Calculated properties

| formula | space group | system | theory | remark | result |
|---|---|---|---|---|---|
| alpha-AgGaO2 | No. 166 | O vacancy | HSE | further charges may be stable | photoluminescence linewidth at 300 K for recombination of a conduction-band electron with the defect in charge state +2 0.36 eV |
| monoclinic LaSbS2Br2 | No. 14 | Sb vacancy, on the 4e position, fractional coordinates 0.23, 0.66, 0.95 | r2SCAN+rVV10 with HSE06 band edges | - | photoluminescence linewidth at 300 K for recombination of a conduction-band electron with the defect in charge state +1 0.54 eV |
| AlN | P42/mnm | interstitial N | r2SCAN with HSE06 band edges | - | photoluminescence linewidth at 300 K for recombination of a conduction-band electron with the defect in charge state 0 0.78 eV |
| monoclinic TiSi2O6 | No. 15 | Ti vacancy | r2SCAN with HSE06 band edges | further charges may be stable | photoluminescence linewidth at 300 K for recombination of a valence-band hole with the defect in charge state -2 0.85 eV |
| trigonal ordered Cd0.5Zn0.5Se | No. 156 | Zn vacancy | r2SCAN+rVV10 with HSE06 band edges | - | photoluminescence linewidth at 300 K for recombination of a conduction-band electron with the defect in charge state -1 0.34 eV |
| Mg4P6N12S | I-43m | interstitial H | r2SCAN with HSE06 band edges | - | photoluminescence linewidth at 300 K for recombination of a valence-band hole with the defect in charge state -1 0.91 eV |
| hexagonal RbMgF3 | P63/mmc | interstitial H | r2SCAN with HSE06 band edges | - | photoluminescence linewidth at 300 K for recombination of a valence-band hole with the defect in charge state -1 0.96 eV |
| orthorhombic HgPbP14 | No. 62 | Se substituting for P, Wyckoff position 8d at (0.14, 0.05, 0.14) | r2SCAN with HSE06 band edges | further charges may be stable | photoluminescence linewidth at 300 K for recombination of a valence-band hole with the defect in charge state -1 0.35 eV |
| rhombohedral CaAl2O(BO3)2 | No. 167 | Si substituting for Al | r2SCAN with HSE06 band edges | - | photoluminescence linewidth at 300 K for recombination of a valence-band hole with the defect in charge state 0 1.17 eV |
| triclinic Au(SeO3)Cl | No. 2 | S substituting for Cl, site multiplicity 2, Wyckoff letter i, coordinates 0.27, 0.2, 0.43 | r2SCAN+rVV10 with HSE06 band edges | - | photoluminescence linewidth at 300 K for recombination of a valence-band hole with the defect in charge state -1 0.37 eV |
| HP3-SiS2 | - | S-on-Si antisite defect | r2SCAN with HSE06 band edges | - | photoluminescence linewidth at 300 K for recombination of a valence-band hole with the defect in charge state -1 0.52 eV |
| BiSnSbO6 | P-31c | Nb on Sn's site | r2SCAN with HSE06 band edges | - | photoluminescence linewidth at 300 K for recombination of a valence-band hole with the defect in charge state 0 0.60 eV |